LDA (VWN) run on Pd₂Pb₃ in No. 164 finished: N(E) within ~0.2 eV of E_F = 0.447 states/eV per atom
DFT (PBEsol) run on MnZnTe₂ in No. 160 (remark: not the ground state) finished: N(E) within ~0.2 eV of E_F = 0.292 states/eV per atom, avg. Fermi velocity v_F = 2.258 10⁵ m/s, spin polarization near the Fermi level = -37.77 %, largest atomic spin magnetic moment = 4.035 μ_B
DFT (PBEsol) run on LaB₆ in No. 221, with the lattice vectors of EuB₆ finished: N(E) within ~0.2 eV of E_F = 0.129 states/eV per atom
DFT (r2SCAN) run on Ni₃Zn₃GaAs in No. 38 finished: N(E) within ~0.2 eV of E_F = 0.414 states/eV per atom
PW91 run on ordered Sn₀.₆₂₅Si₀.₃₇₅ in No. 156, (0001)-plane biaxial strain: -0.75% finished: N(E) within ~0.2 eV of E_F = 0.149 states/eV per atom, energy relative to the unstrained structure = 1.154 meV per atom, average in-plane stress (tensile positive) = -0.752 GPa
LDA+SOC run on TaZrCN in P3m1 finished: N(E) within ~0.2 eV of E_F = 0.694 states/eV per atom, avg. Fermi velocity v_F = 2.988 10⁵ m/s
DFT (PBE) run on TaAg in No. 65 finished: N(E) within ~0.2 eV of E_F = 0.684 states/eV per atom, avg. Fermi velocity v_F = 5.589 10⁵ m/s
DFT (LDA) run on ordered ReSe₀.₅Te₁.₅ in No. 156 finished: N(E) within ~0.2 eV of E_F = 1.039 states/eV per atom, largest atomic spin magnetic moment = 0.001 μ_B